Computed values

With LDA, we obtain for Al3 As7 In2 Sc2 in Cm a N(E) within ~0.4 eV of E$_F$ of 0.337 states/eV per atom.

Calculations on C$_5$H$_6$N$_2$O$_5$ in P$\bar{1}$ (at 3 GPa) with MS1 yield a direction-averaged hole mass m$_h$ (harmonic mean) of 1.955 m0.

With MACE-MPA-0 (machine-learned potential), we obtain for Ge4 Ni3 Pt1 in Pm (+1.5% uniaxial strain along [010]) a mean atomic volume of 15 Å³/atom.

Calculations on Lu3AlO6 in Cmc21 (+3.6% biaxial strain in the (100) plane, other dimensions held) with PBEsol yield a strain energy of 34.58 meV atom⁻¹ and an average in-plane normal stress (+ tensile, − compressive) of 11.21 GPa.

With HSE06, we obtain for Be1 Cd4 S5 in R3m a calculated bandgap of 2.4 eV.

With r2SCAN+D3(BJ), we obtain for SnS2 in R-3m (-2.4% uniaxial strain along [1-100]) a mean atomic volume of 23 Å³/atom.

With PBE0-1/3, we obtain for Al5 As7 Ga3 P1 in Pm a calculated bandgap of 3.1 eV.

With HSE06, we obtain for Mo1 Nb2 O8 in Cmm2 (+3% biaxial strain in the (001) plane, other dimensions held) a calculated bandgap of 2.5 eV.